* monoclinic P2O3 (No. 4): HSE06 theoretical minimum direct band gap 4.25 eV, theoretical Eg (with SOC) 4.16 eV
* Cu2GaSeS2 (Cc): r²SCAN elastic stiffness constant C44 19.5 GPa, elastic stiffness constant C55 26.8 GPa, elastic stiffness constant C66 33.8 GPa, elastic stiffness constant C15 11.7 GPa, elastic stiffness constant C25 -11.5 GPa, elastic stiffness constant C35 0.4 GPa
* orthorhombic C6H4F2O (No. 19): r2SCAN+rVV10 C 2p electron count per atom (filled states) 2.6, band center ε_2p − E_VBM of occupied C states -4.88 eV, H 1s electron count per atom (filled states) 0.6, band center ε_1s − E_VBM of occupied H states -6.03 eV, O 2p electron count per atom (filled states) 4.7, band center ε_2p − E_VBM of occupied O states -5.37 eV
* trigonal Rb3Ag2PdBr9 (No. 164): r2SCAN+rVV10 volume 29.6 Å³/atom
* orthorhombic Mn2PuSe4 (No. 63): r²SCAN magnetization M 2.00 Bohr magnetons per atom
* orthorhombic Ti4V3Co5 (No. 38): r²SCAN ρ × λ (worst axis) 28.7 ×10⁻¹⁶ Ω m²
* BaLaAuTe2Se (Cmcm): r2SCAN+rVV10 theoretical band gap 1.18 eV
* CaCrIrO6 (P-31c): r2SCAN shifted to the HSE06 gap refractive index extrapolated to infinite wavelength 3.43, electronic contribution to the dielectric constant 11.8, refractive index n (λ = 589 nm) 2.17, optical birefringence (λ → ∞) 2.077, birefringence Δn at 589 nm 0.990, optical absorption edge at 1 μm⁻¹ (direct transitions only) 1.32 eV
* monoclinic BaAcBS4 (No. 11): r2SCAN shifted to the HSE06 gap optical absorption edge at 1 μm⁻¹ (direct transitions only) 3.80 eV, theoretical absorption onset relative to the band gap 0.36 eV, optical absorption edge at 10 μm⁻¹ (direct transitions only) 4.38 eV, α at 589 nm (direct transitions only) 0.00 per μm, theoretical maximum power conversion efficiency of a 0.5 μm thick solar cell from direct absorption 0.5 %
* hexagonal CaRh6Si3As (No. 187): r²SCAN bulk modulus B 200 GPa
* rhombohedral Zn6InGa12 (No. 166): r²SCAN absorptive part of the interband relative permittivity at 0.5 eV 273, absorptive part of the interband relative permittivity at 0.75 eV 145, absorptive part of the interband relative permittivity at 1 eV 97, absorptive part of the interband relative permittivity at 1.25 eV 65, absorptive part of the interband relative permittivity at 1.5 eV 43, absorptive part of the interband relative permittivity at 2 eV 21
* Sr8MgAg2 (C2/m): r²SCAN (remark: elastically unstable) elastic stiffness constant C11 28.5 GPa, elastic stiffness constant C12 12.8 GPa, elastic stiffness constant C13 12.5 GPa, elastic stiffness constant C22 30.6 GPa, elastic stiffness constant C23 7.1 GPa, elastic stiffness constant C33 28.3 GPa
* tetragonal Ca2PdZn4Si3 (No. 115): r²SCAN reflection dip wavelength λ_dip 720 nm, minimum reflectance of the dip 36 %
* tetragonal AgAu7Al2 (No. 139): r²SCAN absorptive part of the interband relative permittivity at 3 eV 6.1, absorptive part of the interband relative permittivity at 5 eV 4.0
* orthorhombic SrIn4Ga2 (No. 65): r²SCAN volume 25.5 Å³/atom
* monoclinic Y6GaP2S3 (No. 12): r²SCAN first-neighbor distance r(Y–P) 2.77 angstrom, first-neighbor distance r(Y–S) 2.80 angstrom, first-neighbor distance r(Y–Ga) 2.82 angstrom
* tetragonal Mg6InBi (No. 123): r²SCAN (remark: metallic, and in good metals electrons carry most of the heat) K/μ 2.05, longitudinal sound velocity 4.15 km/s, vt 2.26 km/s, average speed of sound 2.52 km/s, ΘD 264 K, minimum lattice thermal conductivity 0.60 W m-1 K-1
* monoclinic C13H24N2O (No. 13): r2SCAN+rVV10 energy above the hull (EAH) 58 meV per atom, cohesive energy 4.44 eV atom⁻¹, D_calc 1.24 g/cc
* rhombohedral ThHBr2 (No. 160): HSE06 size of the largest magnetic moment inside any thorium atomic sphere 0.23 μ_B
* CrCu4Sn (F-43m): r²SCAN real dielectric function ε1(633 nm) -11, ε2 at 633 nm 37
* C16H14N4O6 (C2/c): r2SCAN+rVV10 shifted to the HSE06 gap principal refractive index at 589 nm (32° from a) 1.54, principal refractive index at 589 nm (axis inclined 17° to c) 2.05, refractive index along the b axis at 589 nm 2.19
* SrFeF4 (I4/mcm): r2SCAN+U elastic stiffness constant C11 89.9 GPa, elastic stiffness constant C12 53.0 GPa, elastic stiffness constant C13 54.7 GPa, elastic stiffness constant C33 130 GPa, elastic stiffness constant C44 26.7 GPa, elastic stiffness constant C66 30.6 GPa
* Gd3IO8 (Cmcm): r²SCAN magnetization M 0.00 Bohr magnetons per atom
* tetragonal Fe4Ni5 (No. 139): r²SCAN magnetization M 1.73 Bohr magnetons per atom